Computed values

compound, symmetry, case, method, remark, result
SiO2 on Si(110) (model 2), -, Si atom (bonded to 4 Si at 2.35 to 2.36 Å; 9.5 Å into the Si from the interface) in a stack, r²SCAN ΔSCF on HSE06 geometries, atoms' shifts narrowly missed their lab check; one small model of the interface; the frozen core made Si's shifts 12% too large in test molecules, core-level Si 2p binding-energy shift (relative to the mean line inside the Si) 0.01 eV
diamond cubic Si, Fd-3m, "Ge on Si's site next to interstitial N, charge -1, atom: Si with 1 N at 1.64 Å, 2 Si at 2.31 to 2.32 Å and 1 Ge at 2.38 Å, 1.6 Å from the defect", HSE06 ΔSCF on r²SCAN geometries, such values missed their lab check; one k-point can split like atoms by about 0.3 eV; the frozen core may make Si's shifts 10 to 20% too large, core-level Si 2p binding-energy shift (relative to the perfect crystal) -0.67 eV
SiO2/4H-SiC(11-20) interface, -, Si atom (bonded to 3 C at 1.91 to 2.07 Å; 0.0 Å from the defect's centre; 0.6 Å into the 4H-SiC from the interface) at a Si dangling bond (backed by three C) (charge -1; 0.6 Å into the 4H-SiC from the interface) in a stack, r²SCAN ΔSCF on HSE06 geometries, atoms' shifts narrowly missed their lab check; one small model of the interface; the frozen core made Si's shifts 12% too large in test molecules, core-level Si 2p binding-energy shift (relative to the same atom without the defect) -2.04 eV
SiO2/Si0.75Ge0.25(001) stack with the Si0.75Ge0.25 coherently strained to silicon, -, Si atom (bonded to 3 O at 1.62 to 1.65 Å and 1 Si at 2.59 Å; 1.3 Å from the defect's centre; 1.2 Å into the amorphous SiO2 from the interface) at an O vacancy (charge 0; 0.7 Å into the amorphous SiO2 from the interface) in a stack, HSE06 ΔSCF, atoms' shifts narrowly missed their lab check; one small model of the interface; the alloy is an ordered stand-in; the frozen core made Si's shifts 12% too large in test molecules, core-level Si 2p binding-energy shift (relative to the same atom without the defect) -0.94 eV